Computed values

Q: What does optB88-vdW give for Ti8AgAuGa6 [I4/mmm]?
A: The density of electronic states g(E) within roughly 0.4 eV on either side of the Fermi level is 0.821 states/eV per atom.